Computed values

Y₀.₅Sc₀.₅VO₄ (space group I4₁/amd), configurationally random alloy / DFT-r2SCAN / formation energy: -3.2 eV/atom